crystal; system; theory; remark; excess energy over a mechanical mixture of 0.75 perovskite CaTiO3 and 0.25 perovskite LaGaO3 [meV per formula unit]
perovskite-type CaTiO3 in which lanthanum replaces 2 of the calcium atoms and gallium replaces 2 of the titanium atoms in 8 formula units; disorder modeled by one quasirandom supercell at zero stress; DFT-PBEsol; "not checked against measurements; the perovskite cell's tilts and polarity may come from its cation order"; 17.8